Computed values

Within r2SCAN meta-GGA, Si (Fd-3m) (in shear on (111) along [1-10], other stresses relaxed) is found to have a true shear stress (at 21% shear strain) of 9.56 GPa, a true shear stress (at 24.5% shear strain) of 10.1 GPa, a true shear stress (at 28% shear strain) of 10.4 GPa, a true shear stress (at 31.5% shear strain) of 10.3 GPa and a true shear stress (at 35% shear strain) of 9.76 GPa.